| Compound | Symmetry | Case | Method | Formation energy [eV/atom] | observed |
|---|---|---|---|---|---|
| Mg4Te3S | Pmm2, orthorhombic | - | HSE06+D3 | -1.10 | - |
| CsN3O4 | Pca21 | - | r²SCAN | -0.46 | CsN3O4 (phase not stated): formation enthalpy -273.55 kJ/mol |
| monoclinic Cu2SiS3 | - | - | r²SCAN+rVV10 | -0.56 | - |
| SrNi4O8 | R-3m, rhombohedral | - | r²SCANh | -1.41 | - |
| Y2Ir2Ge | Immm, orthorhombic | - | r²SCAN | -0.92 | - |
| hafnium tritelluride (HfTe3) | P21/m, monoclinic | - | vdW-DF3-opt2 | -0.62 | - |
| LaTeS | P4/nmm, tetragonal | spin-restricted | r²SCAN+rVV10 | -1.90 | - |
| MgCoSi2 | Cmcm | - | r²SCAN | -0.29 | - |
| HoSbTe3 | R-3m, rhombohedral | - | r²SCAN+rVV10 | -0.85 | - |
| WSi2O6 | C2/c, monoclinic | - | r²SCAN+U | -2.66 | - |
| NbGeAs | P4/nmm | - | GGA-PBEsol | -0.53 | - |
| CdGaSbTe | R3m, rhombohedral | - | HSE06+D3 | -0.28 | - |
| BaAg2Mn(AsO4)2 | P-3 | - | r²SCAN+rVV10 | -1.64 | - |
| PbOs2O6 | P-31m | - | r²SCAN | -1.16 | - |
| Cu3SI | P21, monoclinic | - | r²SCAN+rVV10 | -0.17 | - |
| ZrMnGe | Pnma, orthorhombic | - | r²SCAN | -0.71 | - |